Compound	Space group	Case	Theory	Remark	Result	expt.
C16H11ClO	P1	(001) plane strained biaxially by +1%, remaining dimensions unchanged	CAM-B3LYP	-	calculated Eg 5.8 eV	-
AgNi4Sn	C2/m	-	v2-sregTM	doubtful: the average over energy may be far from the value at the Fermi level itself, and can even change the other way	DOS near EF (about ±0.2 eV) 0.902 states/eV per atom	-
ordered BaS0.25Se0.75	R-3m	-	MS-PBEl	-	electron band mass 0.44 m_0	-
ScWN3	R3c	-	vdW-DF3-opt1	doubtful: the cell is unstable against strain in DFT	elastic modulus C11 384.3 GPa; elastic modulus C12 196.5 GPa; elastic modulus C13 125.8 GPa; elastic modulus C33 261.6 GPa; elastic modulus C44 21.13 GPa	-
Al4AsN2Sb	Pmm2	biaxially strained by +1% in the (100) plane	DFT (r2SCAN)	-	calculated Eg 0.0 eV	-
MoS4Sn	-	sheet, in-plane strain: +1.6%, biaxial	DFT (r2SCAN)	-	E_strained − E_unstrained 4.366 meV atom⁻¹; average in-plane stress (tensile positive) 1.300 N/m	-
As4Ga3In3N2	P3m1	-	PET-MAD-S 1.6 (machine-learned potential)	-	frequency of the lowest Γ-point optical mode (negative values denote imaginary frequencies) 32.29 cm⁻¹	-
C22H24Se4	P-1	-	rVV10	doubtful: the cell isn't fully relaxed	hole effective mass mh* harmonically averaged over directions 1.966 m_0	-
CoPd3	I4/mmm	-	PET-OMat-S (machine-learned potential)	-	formation energy from the elements 0.0 eV/atom	-
B2MoO6Sn	R-3	-	hybrid DFT (HSE06)	-	total magnetic moment per atom 0.2 μB/atom	-
Ge3Pd2Pt4	Amm2	+2% strain along [010], no Poisson relaxation	DFT-PBEsol	-	DOS near EF (about ±0.2 eV) 0.229 states/eV per atom; E_strained − E_unstrained 4.316 meV atom⁻¹; σ_uniaxial (tensile > 0) 4.661 GPa	-
CaO7Ti2Zr	C2	-	revTPSS	-	formation energy from the elements -3.1 eV/atom	CaO7Ti2Zr (zirconolite, C2/c): formation enthalpy -3713.8 kJ/mol (298.15 K, oxide melt solution calorimetry)
Nb11W	Immm	uniaxially strained by -0.75% along [010]	DFT-PBEsol	-	mean atomic volume 17 A^3/atom	-
O4TaY	P-4m2	P = 2.5 GPa	DFT-PBEsol	doubtful	electron band mass 0.65 m_0	-
BaHg2P2Sr	P-3m1	-	DFT-PBEsol	-	formation energy from the elements -0.6 eV/atom	-
GaNiPtRu	F-43m	keeping the RuNiPtAl lattice	optB88-vdW+SOC	-	total magnetic moment per atom 0.0 μB/atom	-
Bi2RuAlO6	R-3	+1.5% biaxial strain in the (0001) plane	LDA (VWN)	-	DOS near EF (about ±0.2 eV) 0.490 states/eV per atom; spin polarisation in the vicinity of the Fermi level -81.55 %; highest spin magnetic moment among all atomic sites 0.662 μ_B	-
Fe2NiSi	P4/mmm	-	PET-OMat-S (machine-learned potential)	-	elastic modulus C11 212.2 GPa; elastic modulus C12 227.4 GPa; elastic modulus C13 109.3 GPa; elastic modulus C33 290.8 GPa; elastic modulus C44 100.2 GPa	-
AuCdP	P6_3/mmc	-	hybrid DFT (HSE06)	doubtful: it includes the strain energy of another functional's geometry	formation energy from the elements 0.1 eV/atom	-
MgSc4Al5	P4/mmm	-1.5% biaxial strain in the (001) plane	hybrid DFT (HSE06)	-	calculated Eg 0.0 eV	-
InPt2U	I4/mmm	biaxially strained by +2% in the (001) plane	MACE-MPA-0 (machine-learned potential)	-	E_strained − E_unstrained 8.165 meV atom⁻¹; average in-plane normal stress (+ tensile, − compressive) 3.211 GPa	-
GaIn3SSe2Te	P1	-	HSE06+D3	-	calculated Eg 1.3 eV	-
β-V2O5	P21/m	+2% biaxial strain in the (001) plane, other dimensions held	r2SCAN+D3(BJ)	-	hole effective mass mh* harmonically averaged over directions 2.273 m_0; E_strained − E_unstrained 7.382 meV atom⁻¹; average in-plane normal stress (+ tensile, − compressive) 5.531 GPa	-
SnCdZn2O4	P3m1	-	DFT (LDA)	-	calculated Eg 0.0 eV	-